DFT results

At the PBEsol level, CuAl2-type AgIn2 (remark: not checked against measurements) shows a ρλ along the a axis at constant λ of 9.26 ×10⁻¹⁶ Ω m², a c-axis ρ₀λ figure of merit in the constant-mean-free-path approximation of 9.53 ×10⁻¹⁶ Ω m² and a directionally averaged resistivity–mean free path product, constant-λ approximation of 9.35 ×10⁻¹⁶ Ω m².
At the r2SCAN+SOC level, Re3B (space group Cmcm) (remark: not checked against measurements; the phonons aren't converged; the lattice has imaginary phonons at 295 K in one or more functionals) shows a ρλ along the a axis at constant λ of 7.63 ×10⁻¹⁶ Ω m², a b-axis ρ₀λ figure of merit in the constant-mean-free-path approximation of 19.2 ×10⁻¹⁶ Ω m², a c-axis ρ₀λ figure of merit in the constant-mean-free-path approximation of 9.30 ×10⁻¹⁶ Ω m² and a directionally averaged resistivity–mean free path product, constant-λ approximation of 10.3 ×10⁻¹⁶ Ω m².